Calculated properties

amorphous InZnO_x (In/Zn = 1/3), O atom (of those within 4 Å) whose 1s level changes most at an O vacancy holding one H (charge +1)
functional: LAK ΔSCF on r²SCAN geometries
remark: not checked against measurements; a learned potential made the glass; some sites aren't minima in HSE06; some sites include a lasting rearrangement of the glass
1-standard-deviation spread of the O 1s XPS chemical shift over 21 sites: 0.32 eV

amorphous InGaZnO4 generated with a cooling rate of 3 K/ps, O atom (of those within 4 Å) whose 1s level changes most at an O vacancy holding one H (charge -1; with two electrons trapped on metals)
functional: HSE06 ΔSCF on r²SCAN geometries
remark: not checked against measurements; a learned potential made the glass; some sites may ionize in a larger cell; some sites include a lasting rearrangement of the glass; most sites are probably less stable than at charge +1
1-standard-deviation spread of the O 1s XPS chemical shift over 29 sites: 0.38 eV

amorphous InZnO_x (In/Zn = 2/1), O atom (of those within 4 Å) whose 1s level changes most at an O vacancy holding one H (charge -1; with two electrons trapped on metals)
functional: HSE06 ΔSCF on r²SCAN geometries
remark: not checked against measurements; a learned potential made the glass; most sites may ionize in a larger cell; some sites aren't minima in HSE06; some sites include a lasting rearrangement of the glass; most sites are probably less stable than at charge +1
1-standard-deviation spread of the O 1s XPS chemical shift over 22 sites: 0.42 eV

amorphous InZnO_x (In/Zn = 1/5), O atom (of those within 4 Å) whose 1s level changes most at an O vacancy holding one H (charge +1)
functional: HSE06 ΔSCF on r²SCAN geometries
remark: not checked against measurements; a learned potential made the glass; some sites include a lasting rearrangement of the glass
1-standard-deviation spread of the O 1s XPS chemical shift over 19 sites: 0.39 eV

amorphous 2:1:1 indium-gallium-zinc oxide, hydroxyl's O at an O vacancy holding two H (charge +2)
functional: LAK ΔSCF on r²SCAN geometries
remark: a learned potential made the glass; some sites include a lasting rearrangement of the glass
1-standard-deviation spread of the O 1s XPS chemical shift over 8 sites: 0.36 eV

amorphous Ga-Zn oxide (Ga:Zn = 5:1), O atom (of those within 4 Å) whose 1s level changes most at interstitial H (charge -1)
functional: HSE06 ΔSCF on r²SCAN geometries
remark: not checked against measurements; a learned potential made the glass; some sites include a lasting rearrangement of the glass; most sites probably have a lower form
1-standard-deviation spread of the O 1s XPS chemical shift over 32 sites: 0.53 eV

amorphous Ga-Zn oxide (Ga:Zn = 2:1), O atom (of those within 4 Å) whose 1s level changes most at interstitial H (charge -1)
functional: r²SCAN ΔSCF
remark: not checked against measurements; a learned potential made the glass; some sites include a lasting rearrangement of the glass; most sites probably have a lower form
1-standard-deviation spread of the O 1s XPS chemical shift over 32 sites: 0.43 eV

amorphous 2:2:1 indium-gallium-zinc oxide, hydroxyl's O at interstitial H (charge +1)
functional: r²SCAN ΔSCF
remark: a learned potential made the glass; some sites include a lasting rearrangement of the glass
1-standard-deviation spread of the O 1s XPS chemical shift over 33 sites: 0.40 eV

amorphous 3:1:1 indium-gallium-zinc oxide, O atom (of those within 4 Å) whose 1s level changes most at an O vacancy (charge +2)
functional: HSE06 ΔSCF on r²SCAN geometries
remark: not checked against measurements; a learned potential made the glass; some sites aren't minima in HSE06; some sites include a lasting rearrangement of the glass
1-standard-deviation spread of the O 1s XPS chemical shift over 34 sites: 0.37 eV

amorphous 2:3:1 indium-gallium-zinc oxide, hydroxyl's O at interstitial H (charge +1)
functional: r²SCAN ΔSCF
remark: a learned potential made the glass; some sites aren't minima in HSE06; some sites include a lasting rearrangement of the glass
1-standard-deviation spread of the O 1s XPS chemical shift over 34 sites: 0.36 eV